DFT results

formula & system & theory & mean Born effective charge of Sn [e] & mean Born effective charge of Zr [e] & mean Born effective charge of O [e] \\
\hline
monoclinic (P21/c) ZrO2 with Sn on 6.25% of the cation sites & clamped to the polar phase's (001) plane at 0% biaxial strain, in its own lowest orientation, one quasi-random Zr30Sn2O64 cell & r²SCAN+rVV10 & 4.61 & 5.29 & -2.62 \\